First-principles data

## B2AsP in Pna21
r²SCAN results
net moment: 0.00 μB/atom